film of tetragonal ZnSiAs2(101) on tetragonal ZnGeAs2(101), fit 2
functional: HSE06
remark: not checked against measurements
valence band lineup (film measured from the substrate): -0.24 eV
conduction band lineup (film measured from the substrate): 0.41 eV

P-4m2 AlGaAs2(112) [zincblende (110)] on I-42d CuGaSe2(110), fit 2
functional: HSE06
remark: not checked against measurements
valence band lineup (film measured from the substrate): 0.11 eV
conduction band lineup (film measured from the substrate): 0.51 eV

film of cubic Rb2Se(111) on trigonal HfSe2(0001)
functional: r2SCAN+rVV10 with HSE06 band edges
valence band lineup (film measured from the substrate): 0.43 eV
conduction band lineup (film measured from the substrate): 2.06 eV

film of cubic Si(100) on hexagonal MoS2(0001)
functional: r2SCAN+rVV10 with HSE06 band edges
valence band lineup (film measured from the substrate): 0.26 eV
conduction band lineup (film measured from the substrate): -0.07 eV

film of rhombohedral Al2O3(0001) on trigonal Ge2As2Te5(0001)
functional: r2SCAN+rVV10 with HSE06 band edges
valence band lineup (film measured from the substrate): -1.91 eV
conduction band lineup (film measured from the substrate): 5.83 eV

F-43m GaSb(110) on R32 Ga7Te10(01-12)
functional: r2SCAN+rVV10 with HSE06 band edges
valence band lineup (film measured from the substrate): 0.55 eV
conduction band lineup (film measured from the substrate): -0.33 eV

film of monazite NdPO4(001) on tetragonal LuVO4(100)
functional: r2SCAN+rVV10 with HSE06 band edges
remark: 4f levels left out
valence band lineup (film measured from the substrate): -0.55 eV
conduction band lineup (film measured from the substrate): 2.54 eV

film of tetragonal InGaSb2(112) [zincblende (110)] on cubic HfO2(110)
functional: r2SCAN+rVV10 with HSE06 band edges
valence band lineup (film measured from the substrate): 3.90 eV
conduction band lineup (film measured from the substrate): -1.42 eV

film of tetragonal ZnGeAs2(101) on tetragonal ZnSnP2(101), fit 3
functional: r2SCAN+rVV10 with HSE06 band edges
remark: not checked against measurements
valence band lineup (film measured from the substrate): 0.48 eV
conduction band lineup (film measured from the substrate): -0.21 eV

film of orthorhombic In4Te3(010) on tetragonal HgCdTe2(100) [zincblende (110)]
functional: r2SCAN+rVV10 with HSE06 band edges
valence band lineup (film measured from the substrate): 0.23 eV
conduction band lineup (film measured from the substrate): 0.27 eV

film of tetragonal ZrO2(100) on cubic GaP(100)
functional: r2SCAN+rVV10 with HSE06 band edges
valence band lineup (film measured from the substrate): -3.36 eV
conduction band lineup (film measured from the substrate): 0.12 eV

I-42d AgAlTe2(103) on Pnma SrIn2O4(100)
functional: r2SCAN+rVV10 with HSE06 band edges
valence band lineup (film measured from the substrate): 2.60 eV
conduction band lineup (film measured from the substrate): 1.07 eV